According to rev-vdW-DF2, the reaction Al(acac)(CH3)* → Al(acac)* + CH3* on Al/Ir-terminated IrAl(110) (acac: acetylacetonate) has a Al-C distance in the transition state (breaking bond) of 3.54 Å, a magnitude of the transition state's imaginary frequency (rigid slab) of 190 cm-1, a net Bader charge on the adsorbate in the transition state of 0.85 e and a zero-point correction to the forward barrier of -0.03 eV. At the rev-vdW-DF2 level, CH3CH(CH2)CH3 ligand loss, Al(CH3CH(CH2)CH3)Cl2* → AlCl2* + CH3CH(CH2)CH3*, on the Al/Sc-terminated (111) face of Al3Sc shows a Al-C distance in the transition state (breaking bond) of 2.87 Å, a magnitude of the transition state's imaginary frequency (rigid slab) of 119 cm-1, a net Bader charge on the adsorbate in the transition state of -1.32 e and a zero-point correction to the forward barrier of -0.03 eV. According to rev-vdW-DF2, AlH(CH3)F(ads) → AlHF(ads) + CH3(ads) on Al3Ta(110) with Al termination has a Al-C distance in the transition state (breaking bond) of 3.01 Å, a magnitude of the transition state's imaginary frequency (rigid slab) of 101 cm-1, a net Bader charge on the adsorbate in the transition state of -1.08 e and a zero-point correction to the forward barrier of -0.06 eV. At the rev-vdW-DF2 level, the reaction Al(CH3CH(CH2)CH3)2(CH2CHCH2)* → Al(CH3CH(CH2)CH3)(CH2CHCH2)* + CH3CH(CH2)CH3* on Al/Ni-terminated NiAl(110) (remark: the barrier may be far too high, as the path may not begin at the reactant's lowest pose) shows a Al-C distance in the transition state (breaking bond) of 2.88 Å, a magnitude of the transition state's imaginary frequency (rigid slab) of 85 cm-1, a net Bader charge on the adsorbate in the transition state of -0.06 e and a zero-point correction to the forward barrier of -0.04 eV. At the rev-vdW-DF2 level, the reaction Al(CH3CH(CH2)CH3)2* → Al(CH3CH(CH2)CH3)* + CH3CH(CH2)CH3* on Al-terminated θ-CuAl2(001) shows a Al-C distance in the transition state (breaking bond) of 2.84 Å, a magnitude of the transition state's imaginary frequency (rigid slab) of 23 cm-1, a net Bader charge on the adsorbate in the transition state of -0.31 e and a zero-point correction to the forward barrier of 0.00 eV. At the rev-vdW-DF2 level, the dissociation step *Al(CH3)3 → *Al(CH3)2 + *CH3 on F/Mo(110) with 10.7 F atoms per nm² already on the surface (in-plane cell area 1.12 nm²) (remark: the layer has a lower arrangement that the search missed; the saddle has no imaginary mode on a rigid slab; the layer rearranges into a higher form than its reference, and a lower one may exist) shows a Al-C distance in the transition state (breaking bond) of 2.93 Å, a net Bader charge on the adsorbate in the transition state of 0.14 e and a zero-point correction to the forward barrier of -0.01 eV. At the rev-vdW-DF2 level, the elementary step Al(CH2CHCH2)(C2H5)2* → Al(CH2CHCH2)(C2H5)* + C2H5* on RhAl(110) with mixed Al/Rh termination shows a Al-C distance in the transition state (breaking bond) of 2.80 Å, a magnitude of the transition state's imaginary frequency (rigid slab) of 20 cm-1, a net Bader charge on the adsorbate in the transition state of 0.32 e and a zero-point correction to the forward barrier of -0.02 eV. According to rev-vdW-DF2, the reaction Al(C2H5)I2* → AlI2* + C2H5* on Al-terminated Al3Ti(110) has a Al-C distance in the transition state (breaking bond) of 2.14 Å, a magnitude of the transition state's imaginary frequency (rigid slab) of 34 cm-1, a net Bader charge on the adsorbate in the transition state of -1.13 e and a zero-point correction to the forward barrier of -0.03 eV. According to rev-vdW-DF2, the elementary step Al(CH3)2Cl* → Al(CH3)Cl* + CH3* on CoAl(110) with mixed Al/Co termination (remark: it probably has a faster way to split) has a Al-C distance in the transition state (breaking bond) of 2.27 Å, a magnitude of the transition state's imaginary frequency (rigid slab) of 89 cm-1, a net Bader charge on the adsorbate in the transition state of -0.10 e and a zero-point correction to the forward barrier of -0.03 eV. According to rev-vdW-DF2, the reaction Al(CH3)* → Al* + CH3* on Ru(10-15) has a Al-C distance in the transition state (breaking bond) of 2.52 Å, a magnitude of the transition state's imaginary frequency (rigid slab) of 108 cm-1, a net Bader charge on the adsorbate in the transition state of 0.97 e and a zero-point correction to the forward barrier of -0.03 eV. At the rev-vdW-DF2 level, the reaction Al(C2H5)(Cp)* → Al(Cp)* + C2H5* on Al-terminated γ-TiAl(110) (remark: the saddle has no imaginary mode on a rigid slab) shows a Al-C distance in the transition state (breaking bond) of 2.50 Å, a net Bader charge on the adsorbate in the transition state of -0.94 e and a zero-point correction to the forward barrier of -0.01 eV. According to rev-vdW-DF2, Al(C2H5)3(ads) → Al(C2H5)2(ads) + C2H5(ads) on RuAl(100) (Al termination, O precoverage 15.8 nm⁻²) (in-plane cell area 1.07 nm²) (remark: the surface itself rearranges; may include a further rebuilding of the surface) has a Al-C distance in the transition state (breaking bond) of 2.76 Å, a magnitude of the transition state's imaginary frequency (rigid slab) of 69 cm-1, a net Bader charge on the adsorbate in the transition state of 0.11 e and a zero-point correction to the forward barrier of -0.01 eV.